Computed values

| crystal | space group | case | theory | remark | result |
|---|---|---|---|---|---|
| amorphous indium-zinc oxide (5:1 In:Zn) | - | In atom (bonded to 5 O; 3.83 Å from the defect) at an O vacancy holding one H (charge +1; as H on metal; the missing O was bonded to 4 In; nearest metals In at 2.0 Å, In at 2.3 Å, In at 2.5 Å, In at 2.9 Å and Zn at 3.4 Å) | LAK on r2SCAN geometries | such values missed their lab check, which had only other elements; a learned potential made the glass | QCC C_Q for In-115 -277 MHz |
| initially bare Rh(111), after adsorbing 4.0 N per nm² | - | removal of one surface atom as Rh(g), 0.75 nm² cell | r2SCAN+rVV10 | not checked against measurements; an upper bound; its electronic state is in doubt; r2SCAN+rVV10's magnetism here may be an artefact | removal energy at the easiest site found, with any ligands taken from the surface 6.81 eV |
| (101)-oriented alpha-cristobalite SiO2 with a silanol number of 4.9 OH/nm2 (all single silanols) | - | reaction Si-O-H* + Sn(NMe2)4 → Si-O-Sn(NMe2)3* + HNMe2 (next cycle's ligand exchange; following O-H* + SiCl4 → O-SiCl3* + HCl and then O-SiCl3* + H2O → O-SiCl2(OH)* + HCl and then O-SiCl2(OH)* + H2O → O-SiCl(OH)2* + HCl and then O-SiCl(OH)2* + H2O → O-Si(OH)3* + HCl; the grafted Si is bonded to one O of the surface), A_cell = 1.63 nm² | transition-state theory on HSE06-D3(BJ)//r2SCAN+rVV10 | r2SCAN+rVV10 missed its lab check on barriers | common logarithm of the rate coefficient in s⁻¹ for reaction from the adsorbed state at T = 100 °C 8.2; common logarithm of the rate coefficient in s⁻¹ for reaction from the adsorbed state at T = 200 °C 9.2; common logarithm of the rate coefficient in s⁻¹ for reaction from the adsorbed state at T = 300 °C 9.8; common logarithm of the rate coefficient in s⁻¹ for reaction from the adsorbed state at T = 400 °C 10.3 |
| a-In–Ga–Zn–O with cation ratio In:Ga:Zn = 2:1:3 | - | Zn atom (bonded to 5 O; 2.56 Å from the defect) at interstitial H (charge -1; as H on metal; nearest metals Zn at 1.7 Å, Zn at 1.7 Å, Zn at 2.6 Å, Zn at 2.7 Å and Zn at 3.0 Å) | LAK on r2SCAN geometries | such values missed their lab check; a learned potential made the glass; usually not the lowest form at this charge; includes a lasting rearrangement of the glass | ⁶⁷Zn quadrupolar coupling constant C_Q 13.4 MHz |
| electron-impact fragmentation of Cr(CO)4(PH3) gas into the anion Cr(CO)3(PH3)⁻ and the cation CO⁺ | - | - | r2SCAN-D4//ωB97X-D3(BJ) | not checked against measurements | thermochemical threshold at 0 K 14.25 eV |
| dissociation of adsorbed HCOOH into adsorbed HCOO and H on C6H6-precovered Mo(321) (1.2 C6H6 per nm²) | - | slab cell with a surface area of 1.67 nm² | RPBE//rev-vdW-DF2 | not checked against measurements | reaction energy at infinite separation of the adsorbed species -1.38 eV |
| elementary step SiH3CH3* → SiH2CH3* + H* on CoSi2(111) (Si termination) with 1,4-diisopropyl-1,4-diazabutadiene pre-adsorbed at 0.7 per nm² | - | 1.49 nm² cell, iPr-dad: 1,4-diisopropyl-1,4-diazabutadiene | rev-vdW-DF2 | this method missed its lab check on clean surfaces' barriers; any barrier to entering the layer is left out; DFT didn't follow the whole path; an earlier saddle may be higher | transition-state energy referenced to the vapor-phase reactant -0.33 eV |
| antipolar Hf0.5Zr0.5O2 (orthorhombic, Pbca, No. 61) with site occupancies of 3.12% Y (cation) and 1.56% F (anion) | - | stress-free, Zr16Hf15YO63F SQS supercell, one configuration | r2SCAN+rVV10 | - | CN_eff(O) 3.4; average bond length of O 2.142 Å; CN_eff(F) 3.0; average bond length of F 2.217 Å |
| cubic Si | Fd-3m, No. 227 | He on an interstitial site at the Shockley partial with a 30° angle between Burgers vector and dislocation line, Burgers vector 1/6⟨112⟩, line along ⟨110⟩, glide plane (111), core structure: glide set, with its core atoms paired along the line, one defect per 15.4 Å of line | DFT (r2SCAN) | - | shortest bond length of He at the dislocation core in the 0 charge state 2.61 Å; Loewdin partial charge of the helium atom at the dislocation core, for overall defect charge 0 0.03 e; core-centre distance of the minimum-energy site, charge 0 0.4 Å; Voronoi excess volume, before segregation, of its most favourable core site at charge 0 4.7 % |
| N-site-doped GaN (P63mc, [As]/([As]+[N]) = 6.25%, N_As = 2.7×10²¹ cm⁻³) | - | periodically repeated neutral dopants, lattice constants fixed at the undoped r2SCAN values, no SOC | HSE06 on r2SCAN geometries | not checked against measurements | CBM shift upon doping, with host-core alignment 0.018 eV; spectral weight retained by the conduction band edge 86 %; CBM weight on As 0.9 % |
| partially F-exchanged GaN(10-10) (1.0 NH2 per nm² replaced by F), originally with one NH2 on each top Ga and one H on each top N | - | 0.99 nm² slab cell | r2SCAN+rVV10 | - | back bonds broken per computational cell 0 |
| HfO2 (Pbcn, SG 60) with lanthanum at 6.25% of cation sites, charge neutrality being kept by oxygen vacancies at 1.56% of oxygen sites | - | in-plane lattice fixed to the polar phase's (111) plane at +2% biaxial strain, most stable orientation of this phase, one Hf30La2O63 special quasirandom structure | r2SCAN+rVV10 | - | cell volume normalized per cation site 36.26 Å^3; (σxx + σyy)/2 with z along the plane normal, tensile positive 3.3 GPa |
| gas-phase reaction Co(acac)2 + CH₃ → Co(CH₃C(O)CHC(CH₂)O)(acac) + CH₄ | - | acac: acetylacetonate | ωB97M-V//ωB97X-D3(BJ) | this method missed its lab check on transition metals' reaction enthalpies | molar reaction enthalpy ΔrH at T = 298 K -44.7 kJ mol⁻¹; reaction Gibbs energy ΔrG at 100 °C and 1 bar -42.9 kJ mol⁻¹; reaction Gibbs energy ΔrG at 200 °C and 1 bar -42.5 kJ mol⁻¹; reaction Gibbs energy ΔrG at 300 °C and 1 bar -42.1 kJ mol⁻¹; reaction Gibbs energy ΔrG at 400 °C and 1 bar -41.6 kJ mol⁻¹ |
| ZnSe | - | Au substituting for Zn, lowest formation energy configuration for each q | hybrid DFT (HSE06) | not checked against measurements | change in defect formation energy at -1.5% volumetric strain under hydrostatic deformation, charge state 0 32 meV; change in defect formation energy at +1.5% volumetric strain under hydrostatic deformation, charge state 0 -30 meV; change in defect formation energy at -2% biaxial strain in the (001) plane, most favorable orientation, charge state 0 -29 meV; change in defect formation energy at +2% biaxial strain in the (001) plane, most favorable orientation, charge state 0 -146 meV; formation enthalpy change of the defect in charge state 0 with uniaxial loading along [110] to -1% strain, preferred orientation -16 meV; formation enthalpy change of the defect in charge state 0 with uniaxial loading along [110] to +1% strain, preferred orientation -39 meV |
| α-Al2O3 | R-3c | interstitial Co, charge -1, atom: Al with 4 O at 1.77 to 2.02 Å and 1 Co at 2.07 Å, 2.1 Å from the defect | HSE06 ΔSCF on r2SCAN geometries | such values missed their lab check, which had only other elements | change in aluminum 2p binding energy from its perfect-crystal value -2.00 eV |
| Si2Cl6 adsorbed on Sc/Si-terminated ScSi(010) (axes c < a < b) | - | - | rev-vdW-DF2 | some starts fell apart, so it may be short-lived | nearest surface Sc distance from adsorbate Cl 2.49 Å; nearest surface Sc distance from adsorbate Si 2.98 Å; r_max(Cl–Si), adsorbate-internal bonds 2.52 Å; Si–Si bond length in the adsorbate 2.44 Å |
| O_i near the a-Al2O3/a-InGa3Zn2O8 interface | - | 5.4 Å from interface 1 in a-Al2O3, coordinated by 1 Al and 1 O in the 0 charge state and by 3 Al in the -2 charge state | TASK | one site in one model; the same calculation in HSE06 missed its lab check | trap energy ET − EV for the 0/-2 transition, with respect to the a-InGa3Zn2O8 valence band 0.81 eV |
| gas-phase dissociative electron attachment e⁻ + SnMe2(CF3) → SnMe(CF3)⁻ + CH3 | - | - | CCSD(T)//ωB97X-D3(BJ) | not checked against measurements | thermochemical threshold at 0 K 0.07 eV |
| amorphous In-Ga-Zn oxide (In:Ga:Zn = 3:2:1) | - | O atom (bonded to 2 In, 1 Ga and 1 Zn at 1.93 to 2.17 Å), defect-free, quenched sample 3 | HSE06 on r2SCAN geometries | such values missed their lab check; a learned potential made the glass | ¹⁷O C_Q 2.71 MHz |
| amorphous InGaZnO4 with 6.9 OH per nm² | - | band of the symmetric W-F stretch of F bonded to W (one mode per cell) at the reacting site after the step O-WF5* + H2O → O-WF4(OH)* + HF (earlier: WF6 binds at O-H and loses F as HF), 1.2 nm² cell | r2SCAN+rVV10 | one small patch, and a learned potential made the glass; the product may have lower forms | avg. bond length (stretching bonds) 1.896 Å; longitudinal interatomic force constant (Cartesian IFC) of the bond 19.8 eV/Å² |
| bare hexagonal La2O3(0001) | - | band of the Mo-Cl stretch of Cl bonded to Mo (mixed with the La-O stretch of O bonded to La and Mo; one mode per cell) at the reacting site after the step MoO2Cl2 → MoO2Cl* + Cl*, 1.2 nm² per periodic cell | DFT-PBEsol | such values missed their lab check in r2SCAN+rVV10; the product may have lower forms | wave number (harmonic) 386 cm-1 |
| amorphous In-Ga-Zn oxide (In:Ga:Zn = 2:3:1) | - | In atom (bonded to 5 O and 1 H; to 5 O without the defect; 2.01 Å from the defect) at an O vacancy holding one H (charge -1; as H on metal; the missing O was bonded to 1 In and 2 Ga; nearest metals In at 1.8 Å, Ga at 1.8 Å, Ga at 2.4 Å, Zn at 2.8 Å and In at 2.9 Å) | DFT (r2SCAN) | not checked against measurements; a learned potential made the glass; metals trap two of the electrons, and in HSE06 such forms are almost never as stable as charge +1; without the cell's charged background, about 0.2 eV higher per unit of positive charge; with the core hole its sign may differ | ΔEB(In 1s, initial state) with respect to the pristine-film In average 0.12 eV; In 1s binding energy shift in the initial-state approximation, relative to the same atom without the defect -0.27 eV |
| wurtzite ZnO | P63mc | N on O's site next to a vacancy of Zn, net spin 2 μB at charge +1 and 1 μB at charge 0, in a metastable form at charge +1 | DFT (r2SCAN) | one charge is never the lowest (negative U); this method missed its lab check | (+/0) donor level above the valence band 0.93 eV; (+/0) donor level below the conduction band 0.32 eV |
| cubic Y2O3 | Ia-3 | N on O's site, net spin 1 μB at charge 0 and 0 μB at charge -1 | HISS | the host also self-traps holes; such barriers missed their lab check, and real ones can be far lower | classical hole trapping barrier from configuration-coordinate potential energy curves, defect charge -1 before capture 0.99 eV; Marcus barrier for valence-band hole capture by the -1 charge state 0.90 eV |
| hexagonal TiB2 | P6/mmm, No. 191 | Cr_i diffusion | RPBE on r2SCAN geometries | not checked against measurements | barrier to migration parallel to the (001) plane 0.57 eV; Em (3D) 2.00 eV |
| gaseous PF2Br | - | name: bromodifluorophosphine | binary-encounter-Bethe (BEB) theory on G0W0 levels//ωB97X-D3(BJ) | not checked against measurements | incident electron energy at maximum ionization cross section 81 eV |
| hexagonal WC | P-6m2, No. 187 | isostructural with WC, [1-100] shear on (0001), isotropic pressure held at 8 GPa, remaining stresses relaxed, stress and strain in excess of their hydrostatic values | RPBE | - | true stress in shear at 1.4% strain 4.35 GPa; true stress in shear at 3.5% strain 10.8 GPa; true stress in shear at 7% strain 21.0 GPa; true stress in shear at 10.5% strain 29.7 GPa; true stress in shear at 12.2% strain 32.9 GPa; true stress in shear at 14% strain 35.2 GPa |
| wurtzite Zn0.67Mg0.33O with Sc on 8.33% of the cation sites and compensating vacancies on 4.17% of the cation sites | - | stress-free, one quasi-random Zn26Mg16Sc4O48 cell, single domain | DFT-PBEsol | the same calculation in r2SCAN+rVV10 missed its lab check; uncertain, as one strain is very soft; functionals disagree widely | piezoelectric charge coefficient (d33) 46.7 pm/V |
| Si0.5Ge0.5(100) with the buckled-dimer p(2×2) reconstruction, originally bare, with an adsorbed H density of 6.5 atoms nm⁻² | - | reaction 1/2 H2(g) → H(surface), 1.23 nm² slab cell | RPBE//r2SCAN+rVV10 | r2SCAN+rVV10 missed its lab check on metals; one random arrangement of the alloy | cumulative average reaction energy up to this coverage, starting from zero -0.60 eV; mean ΔE_rxn from 4.9 nm⁻² up to this coverage -0.64 eV |
| surface reaction between WBr5* and AlH2* giving WBr4* and AlH2Br* on tungsten (110) | - | - | rev-vdW-DF2 | this method puts whole depositions too far uphill | reaction energy at infinite separation of the adsorbed species -0.94 eV |
| a-In–Ga–Zn–O with cation ratio In:Ga:Zn = 1:2:1 | - | Ga atom (bonded to 4 O at 1.82 to 1.90 Å) (the higher in coupling of 2 such), quenched structure 6, no defects | HSE06 on r2SCAN geometries | such values missed their lab check; a learned potential made the glass | quadrupole interaction constant C_Q of the ⁷¹Ga nucleus 16.9 MHz |
| gas-phase dissociative ionization e⁻ + Ge(NMe2)2 → Ge(NMe2) + NMe2⁺ (rearranged) + 2 e⁻ | - | - | PBE0-D3(BJ)//ωB97X-D3(BJ) | not checked against measurements | thermochemical threshold at 0 K 8.65 eV |